Calculated properties

Task: estimate the HISS result for the (110) facet of ThIrBi (space group F4̄3m, #216) (7.2 Å film) (remark: doubtful: the k-points may have missed a band edge, or a crossing of bands).
Answer: ionization energy 3.78 eV

Task: estimate the MVS result for SrAu2SnSe2S2 (space group C2).
Answer: hole mass (harmonic mean over directions) 0.465 m_e

Task: estimate the DFT (PBEsol) result for HfNb₂N (space group P4/nmm, #129).
Answer: formation energy -0.89 eV per atom

Q: What does HSE12 give for La4PdAg3 (space group P4/mmm)?
A: The density of states within about 0.4 eV of the Fermi level is 0.655 states/eV per atom.

Task: estimate the r²SCAN+rVV10 result for a Cd_Ag center in CsAgTeS₃ (space group P2₁/c, #14) (1 in 4) (remark: doubtful).
Answer: net spin moment of the cell 1 μB

Task: estimate the DFT (PBEsol) result for Ca₉In₄ (space group I4/m, #87).
Answer: volume 31.8 Å³ per atom

Q: What does MACE-MPA-0 (machine-learned potential) give for Al₃Sb₂As (space group Cmcm, #63)?
A: The formation energy is -0.05 eV per atom.

Task: estimate the SevenNet-0 (machine-learned potential) result for a neutral W_V center in V₂WB₆ (space group P6/mmm, #191) (27-atom cell, from the pure elements).
Answer: formation energy 1.49 eV

Q: What does HSE12s give for the (101̄0) facet of Ba₅Ca (space group P6̄2m, #189) (6.4 Å film) (remark: doubtful: it includes the strain energy of another functional's geometry)?
A: The surface energy is 0.32 J/m².

Task: estimate the hybrid DFT (HSE06) result for the (010) facet of Rb₂AgCl₇ (space group C2/m, #12) (10.3 Å film).
Answer: electron affinity 6.01 eV

Q: What does hybrid DFT (HSE06) give for the (11-20) surface of Hf2TaC2N (space group P3m1) (6.4 Å film)?
A: The work function is 3.45 eV.

Task: estimate the hybrid DFT (HSE06) result for a neutral V_Co center in CoPt₃Cu₂ (space group Pmm2, #25) (36-atom cell).
Answer: density of states within about 0.4 eV of the Fermi level 0.431 states/eV per atom, spin polarisation near the Fermi level -11.72 %, net spin moment of the cell 15.18 μB and largest spin moment on one atom 2.449 μB